formula & symmetry & case & method & remark & result \\
\hline
BiLaBa$_3$S$_6$ & R$\bar{3}$c & - & r2SCAN+rVV10 & - & shear modulus of elasticity 27.1 GPa; Young's modulus E 68.5 GPa; Poisson's ratio 0.27; density 5.02 g/cc; bulk modulus (K) 48.7 GPa; A$_U$ 0.24 \\
GeSe & Pmmn & - & DFT (r2SCAN) & - & electric field gradient (EFG) V$_{zz}$ at germanium nuclei 4.26 ×10²¹ V/m²; Ge-site field-gradient asymmetry parameter 0.63; modulus of the germanium nuclear quadrupole coupling e²Qq/h 20.2 MHz; highest ν$_{NQR}$(Ge) 3.26 MHz; electric field gradient (EFG) V$_{zz}$ at selenium nuclei 3.77 ×10²¹ V/m²; Se-site field-gradient asymmetry parameter 0.62 \\
RbSbF$_5$ & P1 & 121Sb Mössbauer effect & DFT (r2SCAN) & - & ⟨δ⟩ relative to InSb 3.20 mm/s \\
RhZr$_3$O & Cmcm & - & DFT (r2SCAN) & - & hyperbolic window width 0.00 eV; interband ε$_2$ averaged over 800–2500 nm 36 \\
ZnYGe & P6$_3$/mmc & - & DFT (r2SCAN) & - & σ$_{abs}$/V for a small spherical nanoparticle in water at λ = 400–700 nm 13 μm²/μm³; σ$_{abs}$/V for a small spherical nanoparticle in water at λ = 700–1350 nm 3.4 μm²/μm³ \\
Y3Mg3AgAl2 & P-62m & - & DFT (r2SCAN) & metallic, and in good metals electrons carry most of the heat & bulk-to-shear modulus ratio 1.56; v$_l$ 5.39 km s⁻¹; v$_t$ 3.17 km s⁻¹; Debye velocity 3.51 km s⁻¹; Debye temperature T$_D$ 365 K; lower limit of lattice thermal conductivity 0.79 W/(m K) \\
Zn$_3$RhZr$_4$ & P4/mmm & - & DFT (r2SCAN) & - & formation energy -0.43 eV per atom \\
Rb$_2$TeSe$_2$ & Cmc2$_1$ & - & r2SCAN+rVV10 shifted to the HSE06 gap & - & static refractive index n(0) 2.54; ion-clamped dielectric constant 6.45; n(589 nm) 3.13; long-wavelength birefringence 0.850; birefringence value (Δn) at λ = 589 nm 1.702; direct optical absorption onset E$_{onset}$ at 1 μm⁻¹ 1.54 eV \\